First-principles data

Crystal  Space group  System  Theory  Remark  Calculated electronic band gap [eV]
AsSbSeTe$_{2}$  R3m  -  DFT-HSE06  doubtful: the step to a band edge, which was taken from another method's bands, may not hold here  0.35
Pt6GaSb  P4/mmm  -  r2SCAN+rVV10  -  0.00
potassium sodium selenide (K$_{5}$NaSe$_{3}$)  P$\bar{6}$2m  -  HSE06@PBE  -  1.93
potassium yttrium cadmium nitride (KYCdN$_{2}$)  Pmm2  same cell size and shape as RbYCdN$_{2}$  DFT-PBEsol  doubtful: the gap is so narrow that the bands may be crossed or inverted  0.08
ordered AlP$_{0.75}$As$_{0.25}$  Amm2  -  DFT-r2SCAN  -  1.67
hafnium tin platinum sulfide (Hf$_{2}$SnPtS$_{8}$)  P2/m  under uniaxial strain of -2.4% in the [100] direction  DFT (LDA)  -  0.52
MgZnHf2O6  R3  -  DFT-PBE  -  4.06
Ca3NAs  Pm-3m  -  PBE0@PBE  -  2.40